First-principles data

Task: estimate the r2SCAN+rVV10 result for a free-standing (101) slab of polar orthorhombic (Pca21) Hf0.5Zr0.5O2 with 8 cation layers (polar axis c, Hf and Zr in alternate planes, with 1 × (O added as a peroxide) on each face per 37 Å² cell) (remark: not checked against measurements; it may have no barrier to the lower form; only metastable; the k-mesh can miss a band edge).
Answer: electron affinity (from the bulk band edge, polarization's positive face) 1.79 eV and electron affinity (from the bulk band edge, polarization's negative face) 4.01 eV

Q: What does one-shot HSE06 on r2SCAN+rVV10 orbitals and geometries give for a free-standing (111) slab of polar orthorhombic (Pca21) HfO2 with 2 cation layers (polar axis c, with 4 × (O replaced by 2 F) on each face per 45 Å² cell) (remark: not checked against measurements; it may have no barrier to the lower form; only metastable; the k-mesh can miss a band edge)?
A: The electron affinity (from the bulk band edge, polarization's positive face) is 4.34 eV and the electron affinity (from the bulk band edge, polarization's negative face) is 4.76 eV.

Q: What does r2SCAN+rVV10 give for a 4-cation-layer (0001) free-standing slab of La2O3 in the hexagonal P-3m1 phase (indexed on a 3.9 × 3.9 × 6.1 Å cell, 2×2 cell, with 1 × (O replaced by 2 F) on each face per 53 Å² cell) (remark: not checked against measurements; it may have no barrier to the lower form; only metastable; the k-mesh can miss a band edge)?
A: The electron affinity (from the bulk band edge, face with the higher vacuum level) is 1.50 eV and the electron affinity (from the bulk band edge, face with the lower vacuum level) is 1.43 eV.

Task: estimate the one-shot HSE06 on r2SCAN+rVV10 orbitals and geometries result for an isolated (100)-oriented AlN film with 6 cation layers, taken from the body-centred tetragonal P42/mnm structure (indexed on a 5.3 × 5.3 × 3.1 Å cell, 2×1 cell, with 2 H2O taken up on each face per 33 Å² cell) (remark: not checked against measurements; sensitive to the arrangement of H; the k-mesh can miss a band edge).
Answer: electron affinity (from the bulk band edge, mean of both faces) 1.96 eV